Na2TaNbO6 (C2/c, No. 15) by DFT-PBE => mass density 4.937 g/cc, average nearest-neighbour interatomic distance 2.052 Å, unit-cell edge length a 5.207 Å, lattice constant b 9.726 Å, length of lattice vector c 11.28 Å, β angle of the conventional unit cell 101.6 deg
Ru2AuGa (P4/mmm, No. 123) by DFT-PBEsol => mass density 13.49 g/cc, average nearest-neighbour interatomic distance 2.608 Å, unit-cell edge length a 2.996 Å, length of lattice vector c 6.430 Å, ⟨d⟩ from the Ru site to its 13 NNs 2.780 Å